Simulation summary

* InCdCsTe3 (space group C2/c): r2SCAN+rVV10 ΔE_hull 0.0 meV/atom, cohesive energy (E_coh) 2.83 eV atom⁻¹, ρ 5.12 g/cm3, ΔEf with SOC -0.783 eV atom⁻¹; vs observed: density = 5.195 g/cm³ (monoclinic)